Simulation summary

According to r2SCAN+rVV10, CrVO4-type TiPO4 in Cmcm has a heat of formation of -2.83 eV/atom. According to DFT-LDA, LiGdCl4 in I41/a has a TDDFT absorption depth at 30.4 nm of 58.0 nm, a TDDFT absorption depth at 58.4 nm of 10.9 nm, a 30.4 nm reflectivity calculated with time-dependent DFT of 0.52 %, a 58.4 nm reflectivity calculated with time-dependent DFT of 9.0 % and a ratio of the absorption depth at 30.4 nm to that at 58.4 nm of 5.3.